1. Cu native-oxide surrogate, Cu2O(100) with 5.6 bridging OH per square nanometer, reaction [C2H3O2]* + Ru(tmm)(CO)3 → [C2H3O2]Ru(tmm)(CO)2* + CO (Ru(tmm)(CO)3 = tricarbonyl(trimethylenemethane)ruthenium) at a full inhibitor layer of acetic acid (bound by AcOH + OH* → C2H3O2* + H2O; 5.6 per nm²), cell footprint 1.43 nm²: r²SCAN+rVV10 (remark: not checked against measurements) reaction energy from the separated reactants to the adsorbed products 0.92 eV
2. amorphous SiOCN containing 11 atomic percent hydrogen (modeled as Si40O40N18C10H14), reaction Si-N + H2 → Si-H + H-N of one molecule with one Si-N bond, at one 1.74 Å bond picked for a low transition state, with the attacked Si bonded to 1 O, 1 N and 2 C, and the leaving N to 1 H and 2 Si at angles of 113° and 121° to the bond: r²SCAN+rVV10 (remark: not checked against measurements; the glass is a bond-switching model) ΔE(free molecule + empty glass → pre-reaction complex) -0.12 eV
3. gas-phase ligand exchange Cu(acac)2 + AlH(CH3)2 → CuH(acac) + Al(acac)(CH3)2, acac: acetylacetonate: r²SCAN-D4//ωB97X-D3(BJ) (remark: not checked against measurements) transition-state enthalpy at 298 K (relative to the separated reactants, doublet path, step 1 of 2) -107.1 kJ/mol
4. cubic MgIn3 [Pm-3m], single-crystalline, specularity parameter p = 0, average over crystal orientations: RPBE + a Boltzmann size-effect model (remark: not checked against measurements; its bulk resistivity comes from a calculation that missed its lab check) electrical resistivity as a 5 nm thin film at 295 K 18.7 μΩ cm, electrical resistivity as a 10 nm thin film at 295 K 14.2 μΩ cm, electrical resistivity as a 20 nm thin film at 295 K 11.8 μΩ cm, electrical resistivity as a 50 nm thin film at 295 K 10.3 μΩ cm
5. orthorhombic Ru2Si [Pnma], Si_Ru-V_Ru pair: RPBE + transition-state theory with r²SCAN vibrations (remark: the same calculation in r2SCAN missed its lab check on diffusion in compounds; a lower path may exist) lg D of the migrating defect in the [010] direction (b axis), D in cm² s⁻¹, 300 °C -13.7
6. adsorbed Si(CH3)3(OC(CH3)(CHC(CH3)(O))) on iridium (111): r²SCAN+rVV10//rev-vdW-DF2 (remark: the same calculation in rev-vdW-DF2 missed its lab check) adsorption energy ΔE_ads (exothermic negative) -2.77 eV, reaction energy of formation from gaseous CH4, H2O, SiH4 and H2 3.67 eV
7. dissociative ionization of gaseous Al(O)H into AlH + O⁺ + 2 e⁻ by electron impact: CCSD(T)//ωB97X-D3(BJ) (remark: not checked against measurements) thermochemical reaction threshold ΔE(0 K) 18.72 eV
8. K single atom on pristine 1H-phase MoSe2 monolayer, free-standing: r²SCAN+rVV10 (remark: not checked against measurements) cross-layer diffusion barrier starting at the landing site 8.01 eV
9. Pt2Al3 [P-3m1], Al on Pt's site: PBEsol + defect scattering theory (remark: not checked against measurements) orientationally averaged specific residual resistivity (dilute limit) 8.87 μΩ cm per at.%
10. iPrCpH adsorbed on α-cristobalite SiO2(101) with 4.9 single silanols per nm², not dissociated, surface concentration 0.61E14 cm-2: r²SCAN+rVV10 (remark: this method missed its lab check) adsorbate binding energy Eb (more negative = stronger binding) -0.78 eV
11. pseudomorphic Ni on Al(100): DFT-PBEsol (remark: the same calculation in r2SCAN+rVV10 missed its lab check on wetting) energy per atom to add ML 1, referenced to strain-free bulk metal (negative if wetting) -0.14 eV, layer 2 addition energy per atom, relative to the equilibrium bulk metal 0.44 eV, layer 3 addition energy per atom, relative to the equilibrium bulk metal 0.02 eV, excess surface energy of the monolayer-covered substrate over the bare substrate, bulk-metal reference -0.28 J m⁻², binding energy per atom of the first monolayer relative to free atoms (positive = bound) 5.60 eV, energy per film atom to move the first monolayer from on top of the substrate to just below its top layer -0.97 eV
12. amorphous InGaZnO4 of low density (5.24 g/cm³), mean spectrum of 8 random O atoms, defect-free, quenched sample 2, 1 eV broadening, energy scale calibrated to ZnO's measured peak: LAK with a full core hole on r²SCAN geometries (remark: such values missed their lab check; a learned potential made the glass) X-ray absorption onset E_onset at the O K edge (0.25 Mb criterion) 532.17 eV, E_centroid (O K-edge XAS, 528–548 eV) 538.49 eV, O K-edge XAS peak position (only peak) 534.7 eV
13. Pt adatom on a free-standing 1T-HfSe2 monolayer containing a single top-layer Se vacancy: rev-vdW-DF2 on r²SCAN+rVV10 geometries (remark: not checked against measurements; leaving the opening costs more) activation energy for passing through the sheet from above, starting from the landing site 2.04 eV, penetration barrier from below, relative to the landing site 0.48 eV
14. cubic HfN [Fm-3m], bound F–vacancy pair, with the vacancy on the Hf site,, F with 3 Hf and 4 N neighbors: PBEsol on rescaled r²SCAN geometries (remark: not checked against measurements) binding energy of interstitial fluorine to the vacancy excluding ZPE (positive for attraction) 1.63 eV, Eb(F–vacancy) for interstitial F (positive = bound, incl. r²SCAN ZPE) 1.65 eV
15. β-Si3N4(0001) slab terminated by 6.0 NH2 and 6.0 NH per square nanometer of surface, N atom (in ClH4HfN2; bonded to 2 H and Hf; one of 2 alike) of the adsorbed product of the step N-HfCl2(NH2)* + NH3 → N-HfCl(NH2)2* + HCl (earlier: HfCl4 binds at N-H and loses Cl as HCl, then NH3 replaces the grafted group's Cl with NH2, releasing HCl), 0.67 nm⁻² coverage: r²SCAN on r²SCAN+rVV10 geometries (remark: the product may have lower forms) ground-state QTAIM charge of N -1.39 e, Bader atomic charge q(N) in the core-hole final state, hole charge counted -1.28 e, gain in QTAIM electron population of the adsorbate due to the core hole (exaggerates the charge transfer) 0.21, peak-to-peak variation of the initial-state nitrogen 1s shift among like atoms 0.25 eV
16. monoclinic AuAl [P21/m], missing gold atom, Au 2e site, nearest neighbor Al at 2.61 Å, β = 92°: RPBE + defect scattering theory (remark: not checked against measurements) orientationally averaged specific residual resistivity (dilute limit) 7.07 μΩ cm per at.%